1. manganese copper fluoride Mn3CuF8 [P-42m, tetragonal]: PBEsol (remark: doubtful) density of states within about 0.4 eV of the Fermi level 0.432 states/eV per atom, spin polarisation near the Fermi level 41.42 %
2. W3V2C2N3 [Pm, monoclinic], (001) in-plane biaxial strain of -1.5%: CHGNet 0.3.0 (machine-learned potential) volume 9.7 Å³/atom
3. PtPd2NiGe2 [P-4m2]: PBE formation energy -0.46 eV/atom
4. BiInCs2BrCl5 [I4mm, tetragonal], [001] axis strained uniaxially by -2.25%: PBE electron effective mass 0.26 m_e